According to r2SCAN on HSE06 geometries, a Si–H defect pair (Si_N–H_i) in β-trisilicon tetranitride (P63/m, #176) (charge -1, spin 1/2, on the N site with 3 Si at a mean 1.74 Å, about C1 symmetry, nucleus: N with 3 Si at 1.72 to 1.77 Å, 3.63 Å from the atom with the most spin) (remark: this charge is never the stable one; in a test radical the isotropic part was over 25% off the all-electron value) has a ¹⁴N isotropic hyperfine coupling constant of 13.8 MHz and a ¹⁴N anisotropic hyperfine constant b (A∥ = a + 2b) of 1.38 MHz.
According to r2SCAN on HSE06 geometries, a N vacancy (V_N) in alpha-gallium mononitride (charge +2, spin 1/2, about C3v symmetry, nucleus: N with 4 Ga at 1.88 to 2.00 Å, 3.3 Å from the atom with the most spin, mean of 3 alike) (remark: this charge is never the stable one; in a test radical the isotropic part was over 25% off the all-electron value) has a ¹⁴N isotropic hyperfine coupling constant of 3.72 MHz and a ¹⁴N anisotropic hyperfine constant b (A∥ = a + 2b) of 1.23 MHz.
According to DD-PBE0 on HSE06 geometries, antisite N on the Al sublattice (N_Al) in w-aluminium nitride (charge -2, spin 1, about Cs symmetry, nucleus: N with 1 N at 1.33 Å, part of the defect and with the most spin) has a ¹⁴N isotropic hyperfine coupling constant of 25.1 MHz, a ¹⁴N anisotropic hyperfine constant b (A∥ = a + 2b) of -19.4 MHz, a ¹⁴N quadrupole coupling constant e²qQ/h of 0.74 MHz and an atomic spin population (Voronoi partitioning) of 1.359 electrons.